| formula | functional | remark | result |
|---|---|---|---|
| H-loss step CHNH2* → CNH2* + H* on the ScSi(010) slab (Sc/Si-terminated, bulk cell edges c < a < b) | harmonic transition-state theory on optB88-vdW//rev-vdW-DF2 | the same calculation in rev-vdW-DF2 missed its lab check on barriers; the program warned about an electronic state | log10 of the forward rate constant in s⁻¹ at 200 °C 4.5; log10 of the forward rate constant in s⁻¹ at 300 °C 6.0; log10 of the forward rate constant in s⁻¹ at 400 °C 7.0; log10 kb (s⁻¹ per site, unit coverages) at 300 °C 4.6 |
| the reaction Ta(CO)4* → Ta(CO)3* + CO* on Al-terminated Al3Ta(110) | harmonic transition-state theory on r2SCAN+rVV10//rev-vdW-DF2 | the same calculation in rev-vdW-DF2 missed its lab check on barriers | log10 of the forward rate constant in s⁻¹ at 200 °C 6.8; log10 of the forward rate constant in s⁻¹ at 300 °C 7.9; log10 of the forward rate constant in s⁻¹ at 400 °C 8.7; log10 kb (s⁻¹ per site, unit coverages) at 300 °C 9.7 |
| the reaction RuO4* → RuO3* + O* on Al-terminated RuAl(100) | harmonic transition-state theory on r2SCAN+rVV10//rev-vdW-DF2 | the same calculation in rev-vdW-DF2 missed its lab check on barriers; the surface itself rearranges; the barrier may be too low, as DFT didn't follow the whole path | log10 of the forward rate constant in s⁻¹ at 200 °C 5.3; log10 of the forward rate constant in s⁻¹ at 300 °C 6.7; log10 of the forward rate constant in s⁻¹ at 400 °C 7.7 |
| the reaction Ti(CH3)2Cp2* → Ti(CH2)(CH3)Cp2* + H* on Si-terminated C49-TiSi2(021) (axes a < c < b) | harmonic transition-state theory on RPBE//rev-vdW-DF2 | - | log10 of the forward rate constant in s⁻¹ at 200 °C -1.3; log10 of the forward rate constant in s⁻¹ at 300 °C 1.1; log10 of the forward rate constant in s⁻¹ at 400 °C 2.9; log10 kb (s⁻¹ per site, unit coverages) at 300 °C -1.1; log10 of the reaction probability per gas-surface collision at 300 °C -17.6 |
| reaction [CH3][N]1[Si]2[N]([CH3])[C]12[CH3]* → cyclo[C(CH3)N(CH3)SiN(CH3)]* on Ru(10-11) | harmonic transition-state theory on optB88-vdW//rev-vdW-DF2 | the same calculation in rev-vdW-DF2 missed its lab check on barriers; a bond is so stretched that an adsorbate may be little more than its pieces; the barrier may be far too high, as the path may not begin at the reactant's lowest pose; further bonds break past the saddle | log10 of the forward rate constant in s⁻¹ at 200 °C 7.4; log10 of the forward rate constant in s⁻¹ at 300 °C 8.5; log10 of the forward rate constant in s⁻¹ at 400 °C 9.3 |
| CCCHCHCCHO* + O* → CCCHCHCCO* + OH* step on the (111) surface of Mo | harmonic transition-state theory on optB88-vdW//rev-vdW-DF2 | the same calculation in rev-vdW-DF2 missed its lab check on barriers | log10 of the forward rate coefficient in s⁻¹ per surface site at 200 °C, for unit coverages of the reactants 2.2; log10 of the forward rate coefficient in s⁻¹ per surface site at 300 °C, for unit coverages of the reactants 4.1; log10 of the forward rate coefficient in s⁻¹ per surface site at 400 °C, for unit coverages of the reactants 5.5; log10 kb (s⁻¹ per site, unit coverages) at 300 °C 4.6 |
| cleavage of hydrogen from surface-bound C2H4, with CH2CH and H both staying adsorbed, on tetragonal WSi2(112) terminated by silicon | harmonic transition-state theory on rev-vdW-DF2 | this method missed its lab check on barriers | log10 of the forward rate constant in s⁻¹ at 200 °C 1.8; log10 of the forward rate constant in s⁻¹ at 300 °C 3.7; log10 of the forward rate constant in s⁻¹ at 400 °C 5.1; log10 kb (s⁻¹ per site, unit coverages) at 300 °C 4.0; log10 of the reaction probability per gas-surface collision at 300 °C -1.7 |
| elementary step Al(CH2CHCH2)(CH3)* → Al(CH3)* + CH2CHCH2* on CoAl(110) with mixed Al/Co termination | harmonic transition-state theory on r2SCAN+rVV10//rev-vdW-DF2 | the same calculation in rev-vdW-DF2 missed its lab check on barriers; the slab's lower magnetic state isn't used | log10 of the forward rate constant in s⁻¹ at 200 °C 10.6; log10 of the forward rate constant in s⁻¹ at 300 °C 11.1; log10 of the forward rate constant in s⁻¹ at 400 °C 11.4; log10 kb (s⁻¹ per site, unit coverages) at 300 °C 8.3 |